| Crystal | Symmetry | Method | Result |
|---|---|---|---|
| C17H21NO | P-1 | r2SCAN with spin–orbit coupling | spin-splitting energy ΔE (VB) 0.00 meV; spin-splitting parameter α of the valence band 0.00 eV Å; spin splitting of the conduction band 0.00 meV; spin-splitting coefficient α for conduction electrons 0.00 eV Å |
| Bi24V2O41 | P222 | r2SCAN with spin–orbit coupling | spin-splitting energy ΔE (VB) 0.00 meV; spin splitting of the conduction band 100 meV; spin-splitting coefficient α for conduction electrons 0.58 eV Å |
| Rb3Br2Cl | P-3m1 | r2SCAN with spin–orbit coupling | spin-splitting energy ΔE (VB) 0.00 meV; spin-splitting parameter α of the valence band 0.00 eV Å; spin splitting of the conduction band 0.00 meV; spin-splitting coefficient α for conduction electrons 0.00 eV Å |
| C8H19ClGaN | P-1 | r2SCAN with spin–orbit coupling | spin-splitting energy ΔE (VB) 0.00 meV; spin-splitting parameter α of the valence band 0.00 eV Å; spin splitting of the conduction band 0.00 meV; spin-splitting coefficient α for conduction electrons 0.00 eV Å |
| C13H14O2S2 | P-1 | r2SCAN with spin–orbit coupling | spin-splitting energy ΔE (VB) 0.00 meV; spin-splitting parameter α of the valence band 0.00 eV Å; spin splitting of the conduction band 0.00 meV; spin-splitting coefficient α for conduction electrons 0.00 eV Å |
| K2Zn2Be2Si3O11 | Imma | r2SCAN with spin–orbit coupling | spin-splitting energy ΔE (VB) 0.00 meV; spin-splitting parameter α of the valence band 0.00 eV Å; spin splitting of the conduction band 0.00 meV; spin-splitting coefficient α for conduction electrons 0.00 eV Å |
| Rb3TlIn2O6 | C2/m | r2SCAN with spin–orbit coupling | spin-splitting energy ΔE (VB) 0.00 meV; spin-splitting parameter α of the valence band 0.00 eV Å; spin splitting of the conduction band 0.00 meV; spin-splitting coefficient α for conduction electrons 0.00 eV Å |
| TiNbO4(OH) | Pnma | r2SCAN with spin–orbit coupling | spin-splitting energy ΔE (VB) 0.00 meV; spin-splitting parameter α of the valence band 0.00 eV Å; spin splitting of the conduction band 0.00 meV; spin-splitting coefficient α for conduction electrons 0.00 eV Å |
| NaLa2PaS6 | R3 | r2SCAN with spin–orbit coupling | spin-splitting energy ΔE (VB) 44 meV; spin-splitting parameter α of the valence band 0.25 eV Å; spin splitting of the conduction band 49 meV; spin-splitting coefficient α for conduction electrons 0.16 eV Å |
| ZnGeO3 | Amm2 | r2SCAN with spin–orbit coupling | spin-splitting energy ΔE (VB) 0.00 meV; spin splitting of the conduction band 0.00 meV |
| NaLi2RhH6 | P-3m1 | r2SCAN with spin–orbit coupling | spin-splitting energy ΔE (VB) 0.00 meV; spin-splitting parameter α of the valence band 0.00 eV Å; spin splitting of the conduction band 0.00 meV; spin-splitting coefficient α for conduction electrons 0.00 eV Å |
| (NH4)2S5 | P21/c | r2SCAN with spin–orbit coupling | spin-splitting energy ΔE (VB) 0.00 meV; spin-splitting parameter α of the valence band 0.00 eV Å; spin splitting of the conduction band 0.00 meV; spin-splitting coefficient α for conduction electrons 0.00 eV Å |
| NaAg2AsS4 | I-42m | r2SCAN with spin–orbit coupling | spin-splitting energy ΔE (VB) 5 meV; spin-splitting parameter α of the valence band 0.17 eV Å; spin splitting of the conduction band 0.00 meV |
| ordered Cs0.5K0.5LiSe | P4mm | r2SCAN with spin–orbit coupling | spin-splitting energy ΔE (VB) 0.00 meV; spin splitting of the conduction band 0.00 meV; spin-splitting coefficient α for conduction electrons 0.07 eV Å |
| Li4TlBr5 | P3m1 | r2SCAN with spin–orbit coupling | spin-splitting energy ΔE (VB) 120 meV; spin splitting of the conduction band 28 meV; spin-splitting coefficient α for conduction electrons 0.34 eV Å |
| Ni3P2Se8 | P-3m1 | r2SCAN with spin–orbit coupling | spin-splitting energy ΔE (VB) 0.00 meV; spin-splitting parameter α of the valence band 0.00 eV Å; spin splitting of the conduction band 0.00 meV; spin-splitting coefficient α for conduction electrons 0.00 eV Å |
| Sr2MgN2 | Ibam | r2SCAN with spin–orbit coupling | spin-splitting energy ΔE (VB) 0.00 meV; spin-splitting parameter α of the valence band 0.00 eV Å; spin splitting of the conduction band 0.00 meV; spin-splitting coefficient α for conduction electrons 0.00 eV Å |
| ordered W0.5Mo0.5TeSe | P-6m2 | r2SCAN with spin–orbit coupling | spin-splitting energy ΔE (VB) 180 meV; spin splitting of the conduction band 25 meV |
| KCa2BiCl8 | P2/m | r2SCAN with spin–orbit coupling | spin-splitting energy ΔE (VB) 0.00 meV; spin-splitting parameter α of the valence band 0.00 eV Å; spin splitting of the conduction band 0.00 meV; spin-splitting coefficient α for conduction electrons 0.00 eV Å |
| RbReF8 | P4/nmm | r2SCAN with spin–orbit coupling | spin-splitting energy ΔE (VB) 0.00 meV; spin-splitting parameter α of the valence band 0.00 eV Å; spin splitting of the conduction band 0.00 meV; spin-splitting coefficient α for conduction electrons 0.00 eV Å |
| RbTlPbBr6 | P312 | r2SCAN with spin–orbit coupling | spin-splitting energy ΔE (VB) 32 meV; spin splitting of the conduction band 0.00 meV |
| Cs2HgSeBr6 | I4/mmm | r2SCAN with spin–orbit coupling | spin-splitting energy ΔE (VB) 0.00 meV; spin-splitting parameter α of the valence band 0.00 eV Å; spin splitting of the conduction band 0.00 meV; spin-splitting coefficient α for conduction electrons 0.00 eV Å |
| ZnIn2TiO6 | R3 | r2SCAN with spin–orbit coupling | spin-splitting energy ΔE (VB) 8 meV; spin splitting of the conduction band 0.00 meV |
| C12H12Br4N2O4 | C2/c | r2SCAN with spin–orbit coupling | spin-splitting energy ΔE (VB) 0.00 meV; spin-splitting parameter α of the valence band 0.00 eV Å; spin splitting of the conduction band 0.00 meV; spin-splitting coefficient α for conduction electrons 0.00 eV Å |